We ran DFT (LDA) on Ti2Pt2S6TeSe in P1 (remark: doubtful: it includes the strain energy of another functional's geometry) and found that its heat of formation is -0.99 eV atom⁻¹.

When Mo₂TiZrSi₂ in No. 31 is calculated with vdW-DF-cx (remark: doubtful: it includes the strain energy of another functional's geometry), the heat of formation is -0.68 eV atom⁻¹.

When SrSiS3 in Pm-3m is calculated with DFT-PBEsol, the heat of formation is -0.98 eV atom⁻¹.

When Cd₄SSe₂Te in No. 160 is calculated with DFT-HSE06, the heat of formation is -0.54 eV atom⁻¹.

When Sn₃TeSe₅ in No. 146 is calculated with r2SCAN-L (remark: doubtful: it includes the strain energy of another functional's geometry), the heat of formation is -0.35 eV atom⁻¹.

We ran DFT-r2SCAN on In₂AgCo₂Pd₃ in No. 160 and found that its heat of formation is -0.12 eV atom⁻¹.

We ran DFT (LDA) on Y4SnTe4 in C2/m (remark: doubtful: it includes the strain energy of another functional's geometry) and found that its heat of formation is -1.28 eV atom⁻¹.

We ran DFT (LDA) on NiCa₃N₂O in No. 123 (remark: not the ground state; doubtful: it includes the strain energy of another functional's geometry) and found that its heat of formation is -1.76 eV atom⁻¹.